* InGaZnO4 in the amorphous state, O atom (bonded to 2 Ga and 1 Zn; 2.87 Å from the defect) at an O vacancy holding one H (charge -1; as H on metal; the missing O was bonded to 1 In, 1 Ga and 2 Zn; nearest metals Ga at 2.0 Å, In at 2.1 Å, Zn at 2.3 Å, Zn at 2.4 Å and In at 3.6 Å): DFT-r2SCAN (remark: not checked against measurements; a learned potential made the glass; it may ionize in a larger cell; metals trap two of the electrons, and in HSE06 such forms are almost never as stable as charge +1; without the cell's charged background, about 0.2 eV higher per unit of positive charge; with the core hole its sign may differ) initial-state O 1s core-level binding energy shift relative to the O average in the defect-free film -0.02 eV, initial-state contribution to the O 1s binding energy shift, referenced to the same atom with no defect present -0.22 eV
* Ga2O3 in the amorphous state, interstitial H (charge 0; as a hydroxyl; nearest metals Ga at 2.2 Å, Ga at 2.6 Å, Ga at 2.7 Å, Ga at 2.7 Å and Ga at 2.7 Å): LAK on r2SCAN geometries (remark: not checked against measurements; a learned potential made the glass; this form is never the stable one in HSE06) standard deviation of the full EPR spectrum due to In, Ga and H hyperfine splittings 134.7 mT, second-moment width √M2 of the full In, Ga and H ESR hyperfine envelope omitting the nucleus with the largest share of M2 4.1 mT, spin PR (fraction of the ~180-atom supercell) 0.021
* hydrogenated amorphous SiCN with 39 atomic percent hydrogen (simulated as Si36N22C28H54), reaction Si-C + H2 → Si-H + H-C of one molecule with one Si-C bond, local environment of one typical 1.92 Å bond: 2 N and 2 C around the attacked Si, 4 Si around the leaving C, whose remaining bonds make 98°, 106° and 108° with that bond: rev-vdW-DF2 on r2SCAN+rVV10 geometries (remark: not checked against measurements; the glass is a bond-switching model) energy of the pre-reaction complex relative to the gas-phase molecule and the bare glass -0.14 eV
* monoclinic HfO2(010) sandwiched between TiN(001) electrodes with an excess of 7.5 O atoms/nm², Hf atom (bonded to 5 O at 1.99 to 2.13 Å; 2.1 Å from the defect's centre; 3.1 Å into the monoclinic HfO2(010) from the electrode's outer plane) at an O vacancy (1.6 Å into the monoclinic HfO2(010) from the electrode's outer plane) in a stack: PBEsol ΔSCF on r2SCAN geometries (remark: atoms' shifts narrowly missed their lab check; one small model of the interface; a lower structure may be missing; a final state screened by an electron from the metal, up to 1 eV under the poorly screened one; the shift's zero is unsure by a few tenths of an eV; the frozen core made Hf's shifts 21% too large in test molecules) binding-energy shift of the Hf 4f photoelectron line from its mean position in defect-free m-HfO2(010) at 3–5.5 Å from the metal 0.11 eV, Hf 4f ΔBE, initial-state part (ref. mean line 3–5.5 Å from the metal in defect-free m-HfO2(010)) 0.31 eV, final-state term of ΔEB(Hf 4f) relative to the mean EB at 3–5.5 Å from the metal in defect-free monoclinic HfO2(010) -0.20 eV